According to HSE06, Al$_8$Pb in I4/mmm, No. 139 (lattice fixed to that of Al$_8$Ge) has a K$_0$ of 104 GPa.